First-principles data

Calculations on O_i–H_i in hexagonal La2O3 (P-3m1) (charge +1, on the O site with 6 La at 2.73 Å, atom: O with 1 H at 0.98 Å, 6 La at 2.74 to 2.99 Å and 1 O at 3.40 Å, 1.0 Å from the defect) with r2SCAN ΔSCF (remark: such values missed their lab check) yield an O 1s BE shift referenced to the same crystallographic site in the pristine host of 2.96 eV, a ΔEB(O 1s) relative to the perfect-crystal O site average of 2.70 eV, an O 1s BE shift due to initial-state effects, relative to the same lattice site in the pristine bulk of 1.95 eV and a core-hole screening component of the oxygen 1s XPS chemical shift vs. the same crystallographic site in the defect-free crystal of 1.01 eV.
Calculations on Bi-doped 3C-SiC (F-43m) with 3.12% of the Si sites substituted (1.5×10²¹ cm⁻³) (periodic array of neutral dopants, at the undoped r2SCAN lattice, no spin-orbit coupling) with r2SCAN meta-GGA (remark: not checked against measurements) yield a number of free electrons per dopant atom of 1.
Calculations on a full inhibitor layer of butyltrihydroxysilane (bound by Si(nBu)(OH)3 → SiC4H11O3* + ½ H2) on clean TiN(100) (1.78 nm² cell, 5.6 molecules per nm²) with r2SCAN+rVV10 (remark: its electronic state is in doubt) yield a work function Φ of 3.66 eV.
Calculations on the reaction Hf(NMe2)4 → Hf(NMe2)3* + NMe2* (Hf(NMe2)4 = tetrakis(dimethylamido)hafnium) on Mo native oxide, modeled as a-MoO3 with 4.1 OH/nm² (1.46 nm² cell) with rev-vdW-DF2//r2SCAN+rVV10 (remark: r2SCAN+rVV10 missed its lab check on barriers; from a constrained structure, not a true saddle; one patch of a glass that a learned potential made) yield an apparent barrier (transition state vs. separated reactants) of -1.07 eV.
With transition-state theory on optB88-vdW//r2SCAN+rVV10, we obtain for tricarbonyl(trimethylenemethane)ruthenium adsorbed on a full inhibitor layer of aniline (bound by aniline → C6H6N* + H*; 2.7 per nm²) on bare NiSi(010), in the setting Pnma, whose b is the shortest axis (1.13 nm² cell, gas at 10 Pa) (remark: not checked against measurements; the slab has a lower form; with estimated vibrations) a log₁₀ of the equilibrium fractional surface coverage of the undissociated molecule at 250 °C, reactions excluded of -5.1.
With ωB97M-V/SMD//B3LYP-D4, we obtain for Ge–Ge bond scission by H2F3⁻ in water for the germanium model cluster GeH2(GeH3)–GeH3 (3 further explicit waters, etchant at 1 mol/L, direct path with no adduct) (remark: this method missed its lab check) an electronic energy of the reactant complex relative to the isolated reactants of -24.6 kJ mol⁻¹, an electronic energy of the transition state relative to the separated reactants (Ge-F forms, Ge-Ge breaks and 3 H transfers) of 103.4 kJ/mol and a relative electronic energy of the product complex (separated reactants set to zero) of -14.0 kJ mol⁻¹.
Calculations on an isolated neutral Si–W atom pair (lowest electronic state found, spin-unrestricted) with scalar-relativistic r2SCAN yield a Nα − Nβ at R = 2.2 Å of 4.
With r2SCAN meta-GGA, we obtain for an O atom (bonded to 4 In; 3.05 Å from the defect) at an O vacancy holding two H (charge +2; as one H on metal and a hydroxyl; the missing O was bonded to 4 In; nearest metals In at 2.0 Å, In at 2.1 Å, In at 2.7 Å, In at 2.8 Å and In at 3.8 Å) in glassy In2O3 (remark: not checked against measurements; a learned potential made the glass; without the cell's charged background, about 0.2 eV higher per unit of positive charge; with the core hole its sign may differ) an O 1s binding energy shift in the initial-state approximation, relative to the O mean in the pristine film of 0.39 eV and an initial-state oxygen 1s core-electron binding energy minus that of the same atom without the defect of 0.14 eV.
Calculations on a C atom (in a molecule with no bond to the surface; bonded to 2 C and N) of intact adsorbed aniline on hydroxylated α-Al2O3(0001), with 15.3 bridging OH per nm² (coverage 0.73 per nm²) with PBEsol ΔSCF on r2SCAN+rVV10 geometries yield a C 1s binding energy (referenced to the vacuum level of the adsorbate-free surface, calibrated to one measured line) of 290.77 eV.
With DFT (PBEsol), we obtain for perovskite SrTiO3:Y,F (1 Y_Ti + 1 F_O per 8 f.u.) (lowest arrangement found, stress-free, space group P1, pseudocubic axes a ≤ b ≤ c) (remark: the same calculation in r2SCAN+rVV10 missed its lab check; the cell is polar, so this may be a frozen ferroelectric's response; omits the quantum motion that keeps real SrTiO3 non-polar) a soft-mode frequency (E ∥ a) of 80 cm⁻¹, a polar soft-mode frequency ωSM along b of 218 cm⁻¹, a soft-mode frequency ωs in the c direction of 137 cm⁻¹, a Δε_soft/ε_ion along a of 0.12, a ratio of the soft-mode dielectric strength to the ionic permittivity along b of 0.12 and a Δε_soft/ε_ion along c of 0.13.
Calculations on interstitial H diffusion in WN (Pm-3m) with RPBE on rescaled r2SCAN geometries (remark: not checked against measurements) yield an Em (3D diffusion, without ZPE) of 1.70 eV and an Em for 3D diffusion (incl. r2SCAN ZPE) of 1.65 eV.
Calculations on gaseous [BH2(NH2)]2 with PBE0-D3(BJ) yield a dipole moment of 0.10 D, a HOMO energy level of -8.01 eV, a theoretical HOMO-LUMO energy gap of 7.76 eV, a zero-point energy (ZPE) of 273.3 kJ mol⁻¹, a S°(298 K) of 275 J/(mol K) and a wavenumber of the strongest IR-active mode in the harmonic approximation of 2556 cm⁻¹.
With HSE06 + transition-state theory with a kT/h prefactor, we obtain for oxygen vacancy near the a-HfO2/a-InGaZn4O7 interface (5.5 Å into the amorphous HfO2 from interface 2, total charge +2, reaction: H in the O vacancy + H on a nearby anion → the vacancy + H2) (remark: one path at one site in one model; the H2 is bound to the site; more than one step, with one saddle converged; not checked against measurements) a log10 of the ZPE-corrected reverse rate constant in s⁻¹ at 125 °C of 9.4 and a log10 of the ZPE-corrected reverse rate constant in s⁻¹ at 400 °C of 11.1.
Calculations on P42/nmc-phase HfO2 whose cation sites are 6.25% Al and whose O sites are 1.56% vacant, the vacancies compensating the dopant (clamped to the polar phase's (001) plane at -1% biaxial strain, in its own lowest orientation, one quasi-random Hf30Al2O63 cell) with HSE06 on r2SCAN+rVV10 geometries (remark: the same calculation in r2SCAN+rVV10 missed its lab check; the tetragonal cell is distorted, and is tetragonal only on average) yield an energy relative to the polar o-phase (Pca2_1) film of 21.1 meV per formula unit.
Calculations on the reaction In(CH3)3(g) + H* → In(CH3)2* + CH4(g) (exchange with a surface group; the molecule's C atom bonds to the surface group's H atom, and the rest of the molecule stays on the surface) at a surface N atom on H-covered GaN(000-1) (H on three top atoms in four, 1.05 nm² cell) with transition-state theory on rev-vdW-DF2//r2SCAN+rVV10 (remark: not checked against measurements) yield a log10 of the reaction rate per free site in s⁻¹ from the gas at 1 Torr and 700 °C of 1.8, a log10 of the reaction rate per free site in s⁻¹ from the gas at 1 Torr and 900 °C of 1.6, a log10 of the reaction rate per free site in s⁻¹ from the gas at 1 Torr and 1100 °C of 1.5, a log10 of the surface reaction rate constant in s⁻¹, starting from the adsorbed state, at 700 °C of 8.1, a log10 of the surface reaction rate constant in s⁻¹, starting from the adsorbed state, at 900 °C of 9.1 and a log10 of the surface reaction rate constant in s⁻¹, starting from the adsorbed state, at 1100 °C of 9.8.
Calculations on [Ti(C4H3O6)(OH)2(H2O)]⁻ in aqueous solution (distorted octahedral, singlet, ligand bound by 1 alcohol O and 2 carboxyl O, protonated at alcohol O; ligand, in any protonation state: L-tartrate) with ωB97M-V/SMD//B3LYP-D4 with no outer waters yield a highest occupied molecular orbital (HOMO) energy of -9.585 eV, an orbital energy of the possibly diffuse LUMO of 0.508 eV, a ΔE_solv (continuum model) of -308.0 kJ mol⁻¹ and a total dipole moment (COM origin) of 7.03 D.
With DFT-LDA, we obtain for Y,Sc-codoped t-ZrO2 (P42/nmc) with 6.25% Y and 6.25% Sc on the cation sublattice and 3.12% of O sites vacant for charge compensation (stress-free, one quasi-random Zr28Y2Sc2O62 cell) (remark: not checked against measurements) a direction-averaged optical permittivity of 5.45.
Calculations on the gas-phase oxidative addition of CH4 to Ru(CO)4 to form RuH(CH3)(CO)4 with CCSD(T)//ωB97X-D3(BJ) (remark: the same calculation in ωB97M-V missed its lab check on activation energies; its basis overbinds saddles with such heavy atoms, so the barrier is probably too low) yield a Δ‡H at 298 K (singlet PES, referenced to separated reactants) of 51.6 kJ mol⁻¹.
With RPBE + dilute-defect thermodynamics, we obtain for AuAl (P21/m) (0.2 at.% excess Au, cell with β = 92°) (remark: the same calculation in r2SCAN missed its lab check on diffusion in compounds; a lower path may exist) an effective activation energy at 300 °C of diffusion by the Au vacancy, formation plus migration (across (001)) of 2.29 eV, an effective activation energy at 300 °C of diffusion by the Al antisite-vacancy pair, formation plus migration (across (001)) of 3.97 eV, an effective activation energy at 300 °C of diffusion by the Au antisite-vacancy pair, formation plus migration (across (001)) of 0.87 eV, an effective activation energy at 300 °C of diffusion by the divacancy, formation plus migration (across (001)) of 1.89 eV and an effective activation energy at 300 °C of diffusion by the Al interstitial, formation plus migration (across (001)) of 2.88 eV.
With B3LYP-D4/C-PCM with no outer waters, we obtain for the water-solvated [RuO2F(OH)(H2O)] complex (trigonal bipyramidal, triplet) a highest harmonic vibrational frequency of 3769 cm⁻¹.
With HSE06 on r2SCAN geometries, we obtain for a Ga atom (bonded to 4 O; 3.42 Å from the defect) at an O vacancy holding one H (charge +1; as H on metal; the missing O was bonded to 1 In and 3 Zn; nearest metals Zn at 1.9 Å, Zn at 1.9 Å, Zn at 2.3 Å, In at 2.4 Å and Ga at 3.6 Å) in amorphous InGaZnO4 generated with a cooling rate of 270 K/ps (remark: such values missed their lab check; a learned potential made the glass; the sign means little, as η is near 1) a ⁷¹Ga quadrupolar coupling constant C_Q of -12.5 MHz.
With r2SCAN+rVV10 on rescaled rev-vdW-DF2 geometries, we obtain for Al-terminated RuAl(100) with one Ru atom 1.3 Å below the surface replaced by Ga (remark: the same calculation in rev-vdW-DF2 missed its lab check on pure metals) a Ga-on-Ru defect formation energy E_f (chemical potentials: gas-phase GaH3 − 3/2 H2 for Ga, elemental solid for Ru) of -0.14 eV and an E_seg (vs. equivalent site 4.3 Å deep, negative when this site is preferred) of 1.13 eV.
With r2SCAN+rVV10, we obtain for a rutile TiO2 supercell (16 formula units) containing 1 oxygen vacancy and 2 Al substituting for Ti (lowest arrangement found, (101) film strained 50% of the way to the lattice of RuO2, space group P1, the ideal rutile cell's axes) (remark: not checked against measurements; the rutile cell can't hold a distortion that may lower it; for one orientation of the dopants; the cell is polar, so this may be a frozen ferroelectric's response; undoped rutile TiO2 comes out much too soft; includes local shifts around the defects) an ionic contribution to the polarization based on formal charges of 7.7 μC/cm².
Calculations on oxygen vacancy near the a-HfO2/a-InGa3Zn2O8 interface (0.7 Å into the amorphous InGa3Zn2O8 from interface 1, at a site bonded to 1 Ga + 1 Hf + 1 Zn) with HSE06 hybrid DFT (remark: one site in one model; a metastable level; the glass itself may hold the carrier; includes a wider rearrangement of the stack; not converged with the cell's size; this method missed its lab check; includes rebonding) yield an ε_vert(+1→0) − E_VBM(a-InGa3Zn2O8) of 3.57 eV, an E_relax after vertical transition (+1 → 0) of 1.24 eV, an ε_vert(0→+1) − E_VBM(a-InGa3Zn2O8) of 0.81 eV, an E_relax after vertical transition (0 → +1) of 1.53 eV and a configuration coordinate displacement ΔQ for the +1/0 transition of 16.5 amu^½ Å.
Calculations on the gas-phase dissociation GeF(dmamp) → GeF + dmamp (dmamp: 1-dimethylamino-2-methyl-2-propoxo) with r2SCAN-D4//ωB97X-D3(BJ) (remark: not checked against measurements) yield a BDE at 0 K of 4.44 eV.
Calculations on the reaction O-MoCl4* + MeOH → O-MoCl3(OMe)* + HCl (co-reactant's ligand exchange; following O-H* + MoCl5 → O-MoCl4* + HCl; the grafted Mo is bonded to one O of the surface) on α-cristobalite SiO2(101) with 4.9 single silanols per nm² (1.63 nm² cell) with HSE06-D3(BJ)//r2SCAN+rVV10 with a CCSD(T) cluster correction (remark: r2SCAN+rVV10 missed its lab check on barriers; the saddle may be that of another motion) yield an Ea from the adsorbed state of 0.86 eV, an apparent activation energy (TS relative to the separated reactants) of -0.27 eV, a reverse barrier from the adsorbed products of 0.09 eV and an overall energy barrier including desorption (largest rise from any state to a later one) of 1.20 eV.
Calculations on the gas-phase reaction Hf(CH3)2Cp2 + HOSiH2OSiH2OH → Hf(OSiH2OSiH2OH)(CH3)2Cp + CpH (second reactant: a molecular model of a pair of neighbouring silanols; surface modeled: silica) with ωB97X-D3(BJ) yield a r(Hf–C) of the reacting bond in the first reactant of 2.50 Å, a Mayer bond order in reactant 1 of the Hf–C bond involved in the reaction of 1.67, a Hirshfeld charge of Hf in the first reactant of 0.53 e, a H–O bond length (reacting bond, second reactant) of 0.97 Å and a Mayer bond order (MBO) of the reactive H–O bond in the second reactant of 0.93.
With optB88-vdW//rev-vdW-DF2, we obtain for *CH2C(CH2)O + *O → *CH2C(CH)O + *OH on Cu(111) (remark: not checked against measurements) a ΔrE for separately adsorbed species of 0.55 eV.
Calculations on bond scission in a free Mo(O2CH) molecule yielding Mo and O2CH with ωB97M-V//ωB97X-D3(BJ) (remark: not checked against measurements) yield a BDE at 0 K of 3.80 eV.
Calculations on the dissociative attachment process e + AlCl(NH2)2 → Cl + Al(NH2)2⁻ in the gas phase with r2SCAN-D4//ωB97X-D3(BJ) (remark: not checked against measurements) yield an Eth (thermochemical, 0 K) of 4.29 eV.
Calculations on the Σ53 (6-41)[11-2] symmetric tilt grain boundary in fcc Rh with RPBE (remark: not checked against measurements) yield a W_sep (work of separation) of 3.16 J/m2.
Calculations on MoCl5 adsorbed on Si(100)-(2×1), with one Cl on each dimer atom (coverage 0.85 per nm², intact) with HSE06-D3//r2SCAN+rVV10 (remark: not checked against measurements) yield an adsorption energy, defined as E(adsorbate/surface) − E(surface) − E(free adsorbate) of -0.52 eV.